First-principles data

* NbMoS2Se2 (space group P3m1), under -0.8% of biaxial strain in the (0001) plane: PBE+D3(BJ) cell length a 3.260 Å, c 12.37 Å
* SrPtSi (space group P213), Ca substituting for Sr, 25% Ca: PBE cell length a 6.518 Å, average bond length at the dopant site (20 nearest neighbors) 3.646 Å, atomic volume change ΔΩ/Ω_0 -1.749 %